DFT results

According to DFT-r2SCAN, a two-dimensional crystal of GeBi$_{2}$Se$_{2}$Te$_{2}$ (uniaxial ΔL/L$_{0}$ = -2% along the in-plane direction orthogonal to a shortest lattice vector) (remark: doubtful) has an electron affinity of 4.32 eV. At the DFT-PBEsol level, a two-dimensional crystal of ReVSe$_{2}$S$_{2}$ (uniaxial ΔL/L$_{0}$ = -0.5% along the in-plane direction orthogonal to a shortest lattice vector) (remark: doubtful) shows an electron affinity of 4.34 eV. At the DFT-HSE06 level, a two-dimensional crystal of molybdenum(IV) sulfide (uniaxially strained by +3% along a shortest lattice vector) shows an electron affinity of 4.45 eV. According to DFT-PBEsol, a two-dimensional crystal of Sb$_{2}$SeTe$_{2}$ (biaxially strained in plane by -0.5%) has an electron affinity of 4.26 eV. At the HSE06@PBE level, a two-dimensional crystal of ordered GaSe$_{0.25}$S$_{0.75}$ (in-plane uniaxial ε = +1.6%, ⊥ shortest lattice translation, other dimensions kept constant) (remark: doubtful) shows an electron affinity of 3.66 eV. According to DFT-PBE, a two-dimensional crystal of ordered W$_{0.5}$Mo$_{0.5}$Te$_{2}$ has an electron affinity of 3.70 eV. According to DFT-PBEsol, a two-dimensional crystal of gallium monotelluride (at the lattice parameters of GaSe) has an electron affinity of 3.66 eV. At the LAK level, a sheet of In6TeS2Se3 (+2.4% biaxial strain in its plane) (remark: doubtful) shows an electron affinity of 4.35 eV. At the DFT-PBE level, a two-dimensional crystal of BiSbSe$_{3}$ shows an electron affinity of 5.01 eV. According to DFT-PBEsol, a sheet of CdNi2Cl6 (on the lattice of MnNi2Cl6) has an electron affinity of 5.38 eV. At the PBE+D3(BJ) level, a sheet of GaAlTe2 (-0.8% biaxial strain in its plane) (remark: doubtful) shows an electron affinity of 3.50 eV. At the DFT-r2SCAN level, a sheet of ZnH2O2 shows an electron affinity of 1.13 eV. At the optB88-vdW level, a two-dimensional crystal of HfSeTe (biaxially strained in plane by +3.6%) shows an electron affinity of 5.08 eV. At the DFT-PBE level, a two-dimensional crystal of ZrPtSSe$_{3}$ (biaxially strained in plane by -1.5%) (remark: doubtful) shows an electron affinity of 4.79 eV. According to WC, a sheet of Hf2ZrS6 has an electron affinity of 5.25 eV. At the DFT-HSE06 level, a two-dimensional crystal of SnSSe (remark: doubtful) shows an electron affinity of 4.81 eV. According to DFT-PBE, a two-dimensional crystal of aurous bromide has an electron affinity of 3.31 eV. According to DFT-PBE, a sheet of Zr3Se4S2 has an electron affinity of 5.17 eV. At the DFT (LDA) level, a two-dimensional crystal of indium(II) selenide shows an electron affinity of 4.89 eV. According to DFT-PBEsol, a two-dimensional crystal of Bi$_{2}$PbTe$_{4}$ has an electron affinity of 4.42 eV. At the HSE06@PBE level, a sheet of AgBiCl4 shows an electron affinity of 4.23 eV. According to HSE06@PBE, a sheet of InSbS3 has an electron affinity of 4.33 eV. According to DFT-r2SCAN, a sheet of MoSSe has an electron affinity of 4.17 eV. According to DFT-HSE06, a two-dimensional crystal of molybdenum(IV) telluride has an electron affinity of 3.51 eV. At the HSE06@PBE level, a sheet of Ga6Te3Se2S (+1% biaxial strain in its plane) (remark: doubtful) shows an electron affinity of 3.93 eV. At the DFT-PBE level, a sheet of BN (+2.4% biaxial strain in its plane) shows an electron affinity of 1.41 eV. At the rSCAN level, a two-dimensional crystal of ordered SnS$_{0.5}$Se$_{0.5}$ shows an electron affinity of 3.22 eV. According to HSEsol, a sheet of In4TeS3 (+1% biaxial strain in its plane) (remark: doubtful) has an electron affinity of 3.70 eV. At the DFT-PBEsol level, a two-dimensional crystal of GeSb$_{2}$SeTe$_{3}$ (biaxially strained in plane by -1.2%) (remark: doubtful) shows an electron affinity of 4.55 eV. At the HSEsol level, a sheet of WMoSe4 (+1.5% uniaxial strain in its plane, at right angles to a shortest lattice vector) shows an electron affinity of 3.81 eV. At the DFT-PBE level, a 2D form of GeInSbTe4 (on the lattice of GeBiSbTe4) (remark: doubtful) shows an electron affinity of 5.05 eV. At the WC level, a two-dimensional crystal of Ta$_{2}$BiScO$_{4}$S$_{4}$ (remark: doubtful) shows an electron affinity of 3.62 eV.